First-principles data

We ran DFT-LDA on Sn4S5Se3 (Cm) (Cm order with 50% unlike pairs) (remark: doubtful: it includes the strain energy of another functional's geometry) and found that its total energy with respect to the Cm configuration with 33% unlike-atom pairs is -2.106 meV per atom.

When Sn$_2$S$_3$Se (No. 8) (Cm order with 42% unlike pairs) is calculated with DFT-LDA (remark: doubtful: it includes the strain energy of another functional's geometry), the total energy with respect to the Cm configuration with 33% unlike-atom pairs is 0.083 meV per atom.

When Ga$_3$AlN$_4$ (No. 8) (Cm order with 29% unlike pairs) is calculated with revPBE+D3(BJ) (remark: doubtful: it includes the strain energy of another functional's geometry), the total energy with respect to the Cm configuration with 33% unlike-atom pairs is -1.084 meV per atom.